First-principles data

r2SCAN+rVV10 run on unpassivated Ru(0001) surface, reaction RuCp2 → C10H9Ru* + H* (dissociative adsorption), lateral cell area of 1.01 nm² finished: Bader charge of the reacting C atom at the transition state = -0.32 e, Bader charge of the reacting H atom at the transition state = 0.01 e
r2SCAN+rVV10 run on clean (110) facet of W, reaction HfCp(OMe)3 → C8H13HfO3* + H* (by C-H scission; HfCp(OMe)3 = (cyclopentadienyl)trimethoxohafnium) at a full inhibitor layer of (dimethylamino)trimethylsilane (bound by SiMe3(NMe2) → SiC5H14N* + ½ H2; 2.0 per nm²), less one molecule per cell,, slab cell with a surface area of 1.48 nm² finished: Bader charge of the reacting C atom at the transition state = -0.49 e, Bader charge of the reacting H atom at the transition state = -0.11 e